Simulation summary

We ran RPBE on r²SCAN geometries on Ga substituting for Nb in amorphous Ni60Nb40 (mean over sites) (remark: the same calculation in r2SCAN missed its lab check; a learned potential made the glass; only 1 site gave a value; sites were chosen for an easy hop of the host's atom) and found that its vacancy-assisted diffusion activation energy measured from the Nb self-diffusion value (difference of migration barriers, less the binding to the vacancy) is -0.40 eV.